formula & space group & system & method & density of states within about 0.2 eV of the Fermi energy [states/eV per atom] \\
\hline
GePb$_{5}$ & I-4m2, #119 & at 1 GPa & DFT-LDA & 0.188 \\